{"formula": "HfSnS4", "sg": "Pnc2, #30", "xc": "MS-B86bl", "E_mix (ref. SnS2 and HfS2, both Pbcn) [meV/atom]": 11.04}